DFT results

formula & space group & system & method & (2+/1+) charge transition level above the VBM [eV] & (1+/1−) charge transition level above the VBM [eV] & (1−/3−) charge transition level above the VBM [eV] \\
\hline
α-Al2O3 & R-3c & Ge on Al's site next to interstitial O & r²SCAN & 0.34 & 2.88 & 5.26 \\